| compound | symmetry | case | method | remark | result |
|---|---|---|---|---|---|
| C2CuN3 | No. 63 | +2% biaxial strain in the (010) plane | rVV10 | doubtful: it relaxed to a cell whose proportions differ from the given one's by over 8% | lowest zone-center optical phonon frequency (negative if imaginary) 10.90 cm-1 |
| vacancy-ordered double perovskite Cs2SnBr6 | Fm-3m | - | DFT-r2SCAN | - | lowest zone-center optical phonon frequency (negative if imaginary) 33.10 cm-1; average high-frequency dielectric constant 3.194; orientationally averaged refractive index in the long-wavelength limit 1.787; birefringence Δn (ne − no) 0.000 |
| Ga4CN2O | I-42m | on the lattice of Al4CN2O | DFT-r2SCAN | - | lowest zone-center optical phonon frequency (negative if imaginary) 175.4 cm-1; average high-frequency dielectric constant 5.466; orientationally averaged refractive index in the long-wavelength limit 2.338; birefringence Δn (ne − no) -0.001 |
| K4H3F | I4/mmm | at 6 GPa | r2SCAN+D3(BJ) | - | lowest zone-center optical phonon frequency (negative if imaginary) 66.51 cm-1; average high-frequency dielectric constant 2.556; orientationally averaged refractive index in the long-wavelength limit 1.599; birefringence Δn (ne − no) -0.006 |
| Cu2NiSc3 | No. 123 | - | DFT-PBEsol | - | lowest zone-center optical phonon frequency (negative if imaginary) 95.84 cm-1; phonon resistivity ρph perpendicular to c at T = 300 K 18.59 micro-ohm cm; c-axis electron-phonon resistivity at 300 K 25.84 micro-ohm cm; electron-phonon coupling parameter 0.418; mean free path le of conduction electrons at 300 K 4.534 nm |
| BaS3Ti | No. 12 | on the lattice of BaHfS3 | PET-OMAD-S (machine-learned potential) | - | lowest zone-center optical phonon frequency (negative if imaginary) -150.5 cm-1 |
| S2Sc3Se2 | No. 12 | +3% biaxial strain in the (001) plane, other dimensions held | MACE-MPA-0 (machine-learned potential) | - | lowest zone-center optical phonon frequency (negative if imaginary) 80.36 cm-1 |
| epsilon-Ti2N | P42/mnm | - | GFN1-xTB (tight binding) | - | lowest zone-center optical phonon frequency (negative if imaginary) -140.5 cm-1 |
| B2La2NiPtRh4 | No. 139 | - | SevenNet-l3i5 (machine-learned potential) | - | lowest zone-center optical phonon frequency (negative if imaginary) -33.58 cm-1 |
| Ag2H5Na3 | No. 12 | - | DFT-r2SCAN | - | lowest zone-center optical phonon frequency (negative if imaginary) -507.7 cm-1; average high-frequency dielectric constant 4.010; orientationally averaged refractive index in the long-wavelength limit 2.002 |
| CsLa2O4Rb | No. 187 | - | DFT-PBEsol | - | lowest zone-center optical phonon frequency (negative if imaginary) 34.78 cm-1; average high-frequency dielectric constant 4.047; Tr(κL)/3 at 300 K 4.152 W/mK; lattice thermal conductivity perpendicular to the c axis at 300 K 5.085 W/mK; lattice thermal conductivity parallel to c (300 K) 2.285 W/mK; direction-averaged lattice contribution to the thermal conductivity at 300 K with every element isotopically pure 4.163 W/mK |
| chalcopyrite CdGeAs2 | I-42d | +3% uniaxial strain along [110] | DFT (LDA) | - | lowest zone-center optical phonon frequency (negative if imaginary) 44.79 cm-1 |
| As4Ga2Sr3 | No. 12 | - | PET-OMAD-S (machine-learned potential) | - | lowest zone-center optical phonon frequency (negative if imaginary) 51.16 cm-1 |
| MgHg6Te7 | R3m | -1.6% uniaxial strain along [0001] | DFT-r2SCAN | - | lowest zone-center optical phonon frequency (negative if imaginary) 12.90 cm-1 |
| CuGeTi2 | No. 123 | +1% biaxial strain in the (001) plane | PET-OMat-S (machine-learned potential) | - | lowest zone-center optical phonon frequency (negative if imaginary) 114.6 cm-1 |
| AgAsO4Zn | No. 82 | - | DFT-r2SCAN | - | lowest zone-center optical phonon frequency (negative if imaginary) 53.93 cm-1; average high-frequency dielectric constant 3.447; orientationally averaged refractive index in the long-wavelength limit 1.857; birefringence Δn (ne − no) -0.064 |